Crystal, Space group, System, Theory, Remark, Result
Hf₃Nb₂N₅, R-3m, -, r²SCAN, -, volume 11.2 Å³/atom
GaAlNP, P-6m2, -, SevenNet-0 (machine-learned potential), -, bulk modulus 114 GPa
MgHgS₂, P-4m2, -, PET-OMat-S (machine-learned potential), without LO-TO splitting, top optical phonon 332 cm-1
SnCdO2, P4mm, on the lattice of SnZnO2, PBE+D3(BJ), -, mean distance to the nearest neighbour 2.195 Å; mean distance from the Cd site to its 4 nearest neighbours 2.231 Å
In₄Te₅O, Cm, -, GGA-PBEsol, without LO-TO splitting, top optical phonon 638 cm-1
Ru₂CoSn, Fm-3m, -, MACE-MPA-0 (machine-learned potential), -, bulk modulus 199 GPa
MgCdPI, P3m1, (0001) plane strained biaxially by -0.5%, PET-OMAD-S+D3(BJ) (machine-learned potential), without LO-TO splitting, top optical phonon 399 cm-1
CSi₃, Pm, -, GGA-PBEsol, -, lowest optical phonon at the zone centre (negative if imaginary) 106.8 cm⁻¹
FeSeS, Pmn2₁, (100) plane strained biaxially by -2.4%, GW (G₀W₀@PBEsol), -, theoretical smallest direct gap 0.989 eV
TaNbV2O10, P4, -, GGA-PBEsol, without LO-TO splitting, top optical phonon 986 cm-1
NbSnS2Se2, -, "sheet, on the lattice of VSnS2Se2", rSCAN, -, theoretical band gap 0.00 eV
In₂AsSb, P3m1, pressure: 1.5 GPa, optB88-vdW, -, lowest optical phonon at the zone centre (negative if imaginary) 25.86 cm⁻¹
Be3CS, P3m1, -3.6% biaxial strain in the (0001) plane, PBE+D3(BJ), -, lowest optical phonon at the zone centre (negative if imaginary) 140.4 cm⁻¹; mean electronic relative permittivity 9.030
In₃GaP₂As₂, Cm, (010) plane strained biaxially by -1.6%, GGA-PBE, -, "energy relative to the unstrained cell 4.893 meV/atom; mean in-plane stress, positive in tension -1.871 GPa"
TaOBr3, C2/m, -, r2SCAN+D3(BJ), -, mean distance from the Ta site to its 3 nearest neighbours 2.027 Å
CsRbZrCl₆, F-43m, -, r²SCAN, -, theoretical band gap 4.16 eV
BaPdO₂, P4/mmm, -, MACE-MPA-0 (machine-learned potential), -, bulk modulus 84 GPa
Sn₅ZnP₂BiAs, Amm2, -, GGA-PBE, without LO-TO splitting, top optical phonon 378 cm-1
Ni₂GeSi, Pmc2₁, +1.5% uniaxial deformation along [100], GGA-PBEsol, -, longest distance from Ge to its first shell of neighbours 2.421 Å; mean transverse strain -0.667 %
L12 ZrIr3, Pm-3m, -, DFT-LDA, -, lowest optical phonon at the zone centre (negative if imaginary) 147.6 cm⁻¹
K2NiF4-type Sr₂ZrO₄, -, -2.4% uniaxial deformation along [001], rigid-ion Morse (force field), -, "energy relative to the unstrained cell 5.881 meV/atom; uniaxial stress, positive in tension -5.075 GPa"
MnFeIr₃Ni₃, P-4m2, -, PET-OMat-S (machine-learned potential), -, volume 12.6 Å³/atom
indium(II) selenide (InSe), -, "2D sheet, biaxially strained in plane by +0.75%", PBE+D3(BJ)+SOC, -, theoretical band gap 1.22 eV
HfTiBr₈, P2, -, DFT-LDA, doubtful, hole mass (harmonic mean over directions) 1.109 m_e